{"formula": "orthorhombic AmAgRaSe3", "sg": "Cmcm, no. 63", "xc": "r2SCAN+rVV10", "occupied Se 4p band center relative to the Fermi level [eV]": -2.41}
{"formula": "monoclinic SnLa6Sb2Te3", "sg": "C2/m, no. 12", "xc": "r2SCAN+rVV10", "occupied Te 5s band center relative to the Fermi level [eV]": -11.97, "5p-projected electron count per Te site in the occupied bands": 4.4, "occupied Te 5p band center relative to the Fermi level [eV]": -3.74}
{"formula": "tetragonal InPd3Sr2Sb4", "sg": "P-4m2, no. 115", "xc": "r2SCAN+rVV10", "occupied Sb 5s band center relative to the Fermi level [eV]": -9.77, "5p-projected electron count per Sb site in the occupied bands": 3.7, "occupied Sb 5p band center relative to the Fermi level [eV]": -3.46}
{"formula": "rhombohedral Cr4AcSe8", "sg": "R-3m, no. 166", "xc": "r2SCAN+rVV10", "occupied Se 4p band center relative to the Fermi level [eV]": -2.71}